r²SCAN+rVV10 run on NiBi2PtO6 (nickel bismuth platinum oxide) (R3, rhombohedral), neutral O vacancy defect (3-fold site), periodic cell with 30 atoms finished: total magnetization of the cell = 6 μ_B, max. atomic spin moment ms = 1.637 μ_B
AM05 run on Al7P5As2 (R3m), neutral As vacancy (site 2 of 2), 56-atom cell (remark: doubtful: the moment doesn't fit the electron count, so bands are partly filled on this k-mesh) finished: total magnetization of the cell = 0.778 μ_B, max. atomic spin moment ms = 0.044 μ_B